Computed values

When Rb2K(TeO3)F (Cm, no. 8) is calculated with DFT-LDA, the average volume per atom is 19.6 A^3/atom.
We ran r²SCAN+rVV10 on CsSrBrCl2 (I4/mcm) and found that its average volume per atom is 35.9 A^3/atom.
When ThRhAu (P4/nmm, no. 129) is calculated with r2SCAN meta-GGA, the average volume per atom is 21.0 A^3/atom.
When calcium tantalum oxynitride (Cmc21, no. 36) is calculated with r2SCAN meta-GGA, the average volume per atom is 12.0 A^3/atom.
When RaCuSF (P4/nmm) is calculated with r²SCAN+rVV10, the average volume per atom is 19.9 A^3/atom.
We ran DFT (PBEsol) on Ca4Ga2As2S3 (R-3m, no. 166) and found that its average volume per atom is 22.4 A^3/atom.
We ran r²SCAN+rVV10 on defect chalcopyrite HgGa2Se4 (I-4) and found that its average volume per atom is 25.5 A^3/atom.
When KCu4Se4 (Fm-3, no. 202) is calculated with r²SCAN+rVV10, the average volume per atom is 22.4 A^3/atom.